DFT results

At the HSE06-D3(BJ)//r2SCAN+rVV10 level, the reaction In* + 3 F* + 2 NH3(g) → In vacancy + InF(NH2)2(g) + 2 HF(g) at a top In atom (originally bonded to 3 O and 3 F) on fluorinated bixbyite In₂O₃(111) with 3.4 F/nm² (cell area 1.78 nm²) (remark: r2SCAN+rVV10 missed its lab check on which materials etch) shows an overall reaction energy, normalised to the number of atoms removed of 6.88 eV.
At the HSE06-D3(BJ)//r2SCAN+rVV10 level, the reaction Sn* + 4 F* + 3 Si(CH3)3(OCH3)(g) → Sn vacancy + SnF(OCH3)3(g) + 3 SiF(CH3)3(g) at a top Sn atom (originally bonded to 5 O and 1 F) on fluorine-terminated rutile SnO₂(110) at 9.3 F nm⁻² (cell area 1.29 nm²) (remark: r2SCAN+rVV10 missed its lab check on which materials etch; sensitive to the slab's thickness; the last uptake includes an O atom's return to its site) shows an overall reaction energy, normalised to the number of atoms removed of 4.97 eV.
At the r2SCAN+rVV10 level, the reaction La* + 3 Cl* + 3 CH3SH(g) → La vacancy + La(SCH3)3(g) + 3 HCl(g) at a top La atom (originally bonded to 8 Cl) on (101̄0) surface of LaCl₃ (cell area 1.96 nm²) (remark: this method missed its lab check on which materials etch) shows an overall reaction energy, normalised to the number of atoms removed of 7.46 eV.
According to RPBE//r2SCAN+rVV10, the reaction Ni* + 2 Cl* + en(g) → NiCl2(en)(g) (en = ethylenediamine) at the added Ni atom (originally bonded to 4 Cl) on NiCl2(10-14) with one added NiCl2 unit (1.44 nm² cell) (remark: not checked against measurements; its electronic state is in doubt) has an overall reaction energy, normalised to the number of atoms removed of -1.21 eV.
According to RPBE//r2SCAN+rVV10, the reaction Hf* + 4 F* + 2 Ga(NMe2)3(g) → Hf vacancy + HfF2(NMe2)2(g) + 2 GaF(NMe2)2(g) at a top Hf atom (originally bonded to 6 F) on (1̄11) surface of HfF₄ (cell area 1.78 nm²) (remark: r2SCAN+rVV10 missed its lab check on which materials etch) has an overall reaction energy, normalised to the number of atoms removed of 1.77 eV.
At the ωB97M-V//r2SCAN+rVV10 level, the reaction Cd* + 2 F* + 2 H2(g) → Cd vacancy + CdH2(g) + 2 HF(g) at a top Cd atom (originally bonded to 7 F) on CdF2(111) (1.50 nm² cell) (remark: r2SCAN+rVV10 missed its lab check on which materials etch) shows an overall reaction energy, normalised to the number of atoms removed of 5.00 eV.
At the HSE06-D3(BJ)//r2SCAN+rVV10 level, the reaction Al* + 3 HCl(g) + 2 NMe3(g) → Al vacancy holding 3 H + AlCl3(NMe3)2(g) at a top Al atom (originally bonded to 3 O) on Al₂O₃(0001) (α phase, bare surface) (cell area 1.37 nm²) (remark: not checked against measurements) shows an overall reaction energy, normalised to the number of atoms removed of -3.82 eV.
According to rev-vdW-DF2//r2SCAN+rVV10, the reaction Hf* + 4 F* + 4 Ga(NMe2)3(g) → Hf vacancy + Hf(NMe2)4(g) + 4 GaF(NMe2)2(g) at a top Hf atom (originally bonded to 6 F) on amorphous HfOF2 (1.39 nm² cell) (remark: r2SCAN+rVV10 missed its lab check on which materials etch; one site of one small amorphous model) has an overall reaction energy, normalised to the number of atoms removed of 4.04 eV.
According to rev-vdW-DF2//r2SCAN+rVV10, the etch reaction Ni(s) + 2 HCl(g) + 2 CO(g) → NiCl2(CO)2(g) + H2(g) of Ni bulk crystal [Fm-3m] (remark: not checked against measurements) has an overall reaction energy, normalised to the number of atoms removed of -0.87 eV.
According to ωB97M-V//r2SCAN+rVV10, the etch reaction LaF3(s) + Htfac(g) → LaF2(tfac)(g) + HF(g) (tfac = trifluoroacetylacetonate) of bulk crystalline LaF₃ [P-3c1] (remark: only r2SCAN+rVV10 has a lab check's verdict) has an overall reaction energy, normalised to the number of atoms removed of 4.18 eV.
According to RPBE//r2SCAN+rVV10, the reaction Sc* + 3 F* + 2 C2H6(g) → Sc vacancy + ScF(C2H5)2(g) + 2 HF(g) at a top Sc atom (originally bonded to 5 F) on 5-coordinated surface site of ScF₃ (100) (cell area 1.62 nm²) (remark: r2SCAN+rVV10 missed its lab check on which materials etch; includes a rearrangement of the surface; the vacancy's form may be peculiar to r2SCAN+rVV10) has an overall reaction energy, normalised to the number of atoms removed of 9.94 eV.
According to HSE06-D3(BJ)//r2SCAN+rVV10, the reaction Zr* + 4 F* + 3 Hacnac(g) → Zr vacancy + ZrF(acnac)3(g) + 3 HF(g) (acnac = 4-iminopent-2-en-2-olate) at a top Zr atom (originally bonded to 6 F; already out on the surface, 6.4 Å from its lattice site) on ZrO₂(1̄11) (monoclinic, fluorinated surface, 18.0 F/nm²) (1.33 nm² supercell with the surface rebuilt) (remark: r2SCAN+rVV10 missed its lab check on which materials etch; the last uptake includes an O atom's return to its site; the surface has many rebuilt forms, and lower ones may exist; the surface is metastable, as it has a lower form) has an overall reaction energy, normalised to the number of atoms removed of 2.87 eV.
According to rev-vdW-DF2//r2SCAN+rVV10, the etch reaction AlF3(s) + DME(g) → AlF3(DME)(g) (DME = 1,2-dimethoxyethane) of bulk crystalline AlF₃ [R-3c] (remark: only r2SCAN+rVV10 has a lab check's verdict) has an overall reaction energy, normalised to the number of atoms removed of 1.35 eV.
At the RPBE//r2SCAN+rVV10 level, the reaction Y* + 3 F* + 3 Al(CH3)3(g) → Y(CH3)3(g) + 3 AlF(CH3)2(g) at the added Y atom (originally bonded to 6 F) on YF₃(010) + 1 YF₃ unit (cell area 1.66 nm²) (remark: r2SCAN+rVV10 missed its lab check on which materials etch) shows an overall reaction energy, normalised to the number of atoms removed of 3.80 eV.
According to HSE06-D3(BJ)//r2SCAN+rVV10, the etch reaction SrF2(s) + iPrOH(g) → SrF(OiPr)(g) + HF(g) of bulk crystalline SrF₂ [Fm-3m] (remark: only r2SCAN+rVV10 has a lab check's verdict) has an overall reaction energy, normalised to the number of atoms removed of 5.24 eV.
At the rev-vdW-DF2//r2SCAN+rVV10 level, the reaction Sn* + 4 F* + 2 H(Me2amd)(g) → Sn vacancy + SnF2(Me2amd)2(g) + 2 HF(g) (Me2amd = N,N'-dimethylacetamidinate) at a top Sn atom (originally bonded to 6 F) on (001) surface of SnF₄ (cell area 1.65 nm²) (remark: r2SCAN+rVV10 missed its lab check on which materials etch) shows an overall reaction energy, normalised to the number of atoms removed of 2.58 eV.